Simulation summary

formula  symmetry  case  theory  remark  result
tetragonal MnRh$_{4}$CuGa$_{2}$  P4/mmm  -  rMS-RPBEl  -  magnetic moment 0.50 μB/atom
trigonal Li$_{3}$ScAs$_{2}$  P-3m1  -  HSE06  -  calculated minimum vertical band gap 1.353 eV; arithmetic mean of the Voigt and Reuss shear moduli 51.00 GPa; Hill Young's modulus E$_{H}$ 120.2 GPa; elastic modulus C$_{11}$ 138.2 GPa; elastic modulus C$_{12}$ 32.68 GPa; elastic modulus C$_{13}$ 24.00 GPa
monoclinic In$_{3}$Al$_{2}$Sb$_{3}$As$_{2}$  Cm  +2% equibiaxial strain in (001)  r²SCAN+rVV10  -  calculated VBM–CBM gap 0.44 eV
orthorhombic ScInGe  Cmcm  -  PET-OMat-S (machine-learned potential)  without LO-TO splitting  highest optical phonon frequency at Γ 196 cm-1